Simulation summary

(110) tetragonal Cd₂Zr surface in #139, 8.8 Å film by PET-OMat-S (machine-learned potential) -> surface energy per unit area 1.08 J/m²
(100) tetragonal PaSb₂ surface in #129, 6.4 Å film by DFT-PBEsol -> electronic density of states near the Fermi level (within about 0.2 eV) 1.453 states/eV per atom
rhombohedral Nb₆TaC₇ in #166, Bi_Nb (site 1 of 3), 16.7% Bi by DFT-PBE -> unit-cell edge length a 3.209 Å, length of lattice vector c 56.59 Å, average bond length at the dopant site (6 nearest neighbors) 2.559 Å, ΔV/V (per-atom volumes) 6.611 %
TaNbC2 in R-3m, (11-20) surface, 4.7 Å film by PET-OMat-S (machine-learned potential) -> surface energy per unit area 2.97 J/m²
BiTaTe4 in Pmn21, (100) surface, 3.9 Å film by DFT-PBE -> electron affinity χ 3.62 eV
InB₂N₃, 2D sheet by HSE06@PBE -> theoretical largest energy gap near the Fermi level 4.454 eV, theoretical E_gap (HOMO-LUMO) 4.454 eV
(112̄0) trigonal ZnCd₂HgO₄ surface in #156, 8.7 Å film by vdW-DF2 -> electron affinity χ 5.22 eV
monoclinic Si₂GeN₄ in #11 by DFT-PBE -> volume per atom 11.3 Å^3/atom
(010) monoclinic Y₃LaO₆ surface in #8, 7.3 Å film by DFT-PBEsol -> mean nearest-neighbour distance 2.193 Å, distance between the top and bottom atomic planes of the slab 6.481 Å, minimum distance between any two atoms 2.082 Å
(001) orthorhombic TiAg₂BaSe₄ surface in #23, 4.2 Å film by DFT-PBEsol -> mean nearest-neighbour distance 2.546 Å, distance between the top and bottom atomic planes of the slab 2.742 Å, minimum distance between any two atoms 2.425 Å
hexagonal AlTi₂N in #194, In_Al, 1 in 8 by PET-OMAD-S (machine-learned potential) -> ΔE_sub 0.37 eV
rhombohedral TiHfBN in #160 by DFT-PBEsol -> electronic density of states near the Fermi level (within about 0.4 eV) 0.256 states/eV per atom
orthorhombic Al₂In₃As₂Sb₃ in #44 by rev-vdW-DF2 (remark: doubtful: it includes the strain energy of another functional's geometry) -> ΔH_f -0.17 eV/atom
trigonal Nb₂CN in #156, neutral Hᵢ, 36-atom cell, from the pure elements by DFT-PBE -> formation energy -0.45 eV
(112̄0) rhombohedral ordered AlP₀.₅As₀.₅ surface in #160, 7.9 Å film by DFT-PBEsol -> surface energy per unit area 0.87 J/m²
(010) orthorhombic Sn₂CuAu surface in #44, 15.7 Å film by DFT-PBE (remark: doubtful: it includes the strain energy of another functional's geometry) -> surface energy per unit area 0.87 J/m²